Simulation summary

According to r2SCAN, Zn<sub>3</sub>Al<sub>2</sub>Cr<sub>12</sub>Se<sub>24</sub> (I-4m2) has an E<sub>f</sub> of -0.88 eV atom⁻¹.
At the r2SCAN level, ScIn2Sn (P4/mmm) shows an E<sub>f</sub> of -0.34 eV atom⁻¹.
At the r2SCAN+rVV10 level, Cs<sub>3</sub>PaPu<sub>2</sub>S<sub>6</sub> (C2/m) shows an E<sub>f</sub> of -1.90 eV atom⁻¹.
According to r2SCAN+rVV10, K<sub>2</sub>SrZrSe<sub>4</sub> (P2/m) has an E<sub>f</sub> of -1.76 eV atom⁻¹.
According to r2SCAN, Ca<sub>2</sub>Cu<sub>3</sub>Ga<sub>4</sub>Si (P-4m2) has an E<sub>f</sub> of -0.36 eV atom⁻¹.
According to r2SCAN+rVV10, Au<sub>2</sub>Bi<sub>2</sub>Sb (R-3m) has an E<sub>f</sub> of 0.02 eV atom⁻¹.
According to r2SCAN, CaVSeO6 (P-31c) has an E<sub>f</sub> of -2.00 eV atom⁻¹.
At the r2SCAN level, Sr<sub>2</sub>PuHfN<sub>4</sub> (P2/m) shows an E<sub>f</sub> of -1.44 eV atom⁻¹.